Calculated properties

1. ordered MoS$_{1.5}$Se$_{0.5}$ [No. 156], -3% biaxial strain parallel to (0001): PBEsol electron band mass 0.45 m₀
2. Ba$_{2}$HgB$_{2}$O$_{6}$ [No. 166]: mBJ electron band mass 0.54 m₀
3. ordered Ge$_{0.5}$Sn$_{0.5}$O$_{2}$ [No. 186], lattice parameters set to GeTiO$_{4}$ values: PBEsol electron band mass 0.36 m₀
4. BN (boron nitride) [No. 194], +1.2% biaxial strain parallel to (0001): non-SCC DFTB+LJ (tight binding) electron band mass 0.63 m₀